first transition state in the aqueous cleavage of the Si-Si bond of SiF3-Si(SiH3)(GeH3)2 (a cluster model of SiGe) by HF, 3 further explicit waters, etchant at 1 mol/L, associative path; at this point: Si-F forms and H transfer by B3LYP-D4/C-PCM -> Si–Si(leaving group) distance 2.321 Å, modulus of the imaginary frequency ωi 125 cm⁻¹, silicon–fluorine separation along the forming bond 2.429 Å, angle of the bond being formed to the leaving-group bond 79 deg
monoclinic ZrO2 [P21/c], Tc on Zr's site, charge +2, spin 1/2, about C1 symmetry, nucleus: O with 1 Tc at 1.98 Å and 2 Zr at 2.12 to 2.13 Å, 1.98 Å from the atom with the most spin by hybrid DFT (HSE06) -> a_iso(¹⁷O) -0.23 MHz, ¹⁷O anisotropic hfi parameter (A∥ − a)/2 -4.58 MHz, ¹⁷O CQ -5.19 MHz, nuclear quadrupole coupling asymmetry η 0.30, spin density integrated over the atom's Voronoi cell 0.011 electrons, p-orbital spin population in the atom's PAW sphere 0.001 electrons
amorphous multicomponent oxide with In, Ga and Zn cations in a mole ratio of 1:3:6, Zn atom (bonded to 4 O at 1.93 to 2.01 Å), defect-free, quenched sample 5 by DFT (r2SCAN) (remark: such values missed their lab check; a learned potential made the glass) -> C_Q (e²qQ/h) of ⁶⁷Zn 13.1 MHz, asymmetry parameter of the nuclear quadrupole interaction 0.27
amorphous In-Ga-Zn oxide (In:Ga:Zn = 3:2:1), Ga atom (bonded to 4 O and 1 H; to 4 O without the defect; 1.72 Å from the defect) at an O vacancy holding one H (charge +1; as H on metal; the missing O was bonded to 1 In, 1 Ga and 1 Zn; nearest metals Ga at 1.8 Å, Zn at 1.9 Å, In at 2.3 Å, Ga at 3.2 Å and Ga at 3.5 Å) by HSE06 on r²SCAN geometries (remark: such values missed their lab check; a learned potential made the glass) -> C_Q(⁷¹Ga) 15.5 MHz
the gas-phase protolysis Pt(OH)Cl(CO)2 + H2O → Pt(OH)2(CO)2 + HCl by CCSD(T)//ωB97X-D3(BJ) (remark: the same calculation in ωB97M-V missed its lab check on transition metals' reaction enthalpies) -> enthalpy of reaction at 298 K 85.7 kJ/mol
bixbyite yttrium(III) oxide, O self-interstitial (Oᵢ), net spin 0 μB at charge 0 and 1 μB at charge -1, in a metastable form at charge 0 by HISS (remark: a lower electronic state was found; one charge is never the lowest (negative U); one vibration describes it poorly; such barriers missed their lab check, and real ones can be far lower) -> classical thermal barrier for electron capture from the 1D configuration-coordinate model, starting charge state 0 0.17 eV
Al(C₂H₅)(CH₃O)* → Al(CH₃O)* + C₂H₅* on aluminum-terminated D0₂₃-phase ZrAl₃(110) by harmonic transition-state theory on rev-vdW-DF2 (remark: this method missed its lab check on barriers) -> log10 k_fwd (s⁻¹) at 200 °C 3.2, log10 k_fwd (s⁻¹) at 300 °C 4.7, log10 k_fwd (s⁻¹) at 400 °C 5.8, log10 of the site-normalized backward rate constant in s⁻¹ at unit coverages, 300 °C 11.0
H⁺ release from [Cr(C₂H₈N₂)(H₂O)₄]³⁺ to form [Cr(C₂H₈N₂)(OH)(H₂O)₃]²⁺ in aqueous solution, ligand, in any protonation state: ethylenediamine by r²SCAN-D4/SMD//B3LYP-D4 with no outer waters and a literature proton hydration energy (remark: the same calculation in ωB97M-V/SMD missed its lab check; the method's mean absolute error on like measurements is 4.0 log units) -> acid dissociation constant (pKa) at 25 °C -3.1
the transition state in the aqueous cleavage of the Zr-O bond of Zr(OH)F2-OZr(OH)3 (a cluster model of ZrO2) by OH⁻, 3 further explicit waters, etchant at 1 mol/L, hydrolysis; at this point: Zr-O breaks by ωB97M-V/SMD//B3LYP-D4 -> Wiberg bond order (WBO) of the zirconium–oxygen bond to the leaving group 0.07, partial charge on the central Zr from IAO population analysis 1.85 e, IAO charge q(O) of the leaving atom -0.88 e
zinc-blende InP [F-43m], Pt on In's site, net spin 2 μB at charge +1 and 3 μB at charge 0 by hybrid DFT (HSE06) (remark: the spin is unsure; such barriers missed their lab check, and real ones can be far lower) -> classical thermal barrier for electron capture from the 1D configuration-coordinate model, starting charge state +1 1.09 eV, Marcus-theory energy barrier to electron capture, initial charge +1 1.49 eV, nonradiative hole capture barrier in the Marcus approximation, charge state 0 before capture 0.04 eV
splitting of chemisorbed CH₃CH(CH₃)NCH into adsorbed CH₃C(CH₃)NCH and a hydrogen adatom on Al-terminated NiAl(100) by rev-vdW-DF2 -> length of the breaking C-H bond in the transition state 1.57 Å, transition-state imaginary-mode wavenumber with immobile slab atoms, sign dropped 600 cm⁻¹, Q_ads^TS (Bader, net) -2.12 e, zero-point energy correction to the forward activation energy -0.15 eV
Ir(111) surface step CH₃CH₂I(a) → CH₂CH₂I(a) + H(a) (1.9 MeCp/nm² preadsorbed), 1.61 nm² cell by rev-vdW-DF2 (remark: further bonds break past the saddle) -> length of the breaking C-H bond in the transition state 1.19 Å, transition-state imaginary-mode wavenumber with immobile slab atoms, sign dropped 94 cm⁻¹, Q_ads^TS (Bader, net) 0.08 e, zero-point energy correction to the forward activation energy -0.12 eV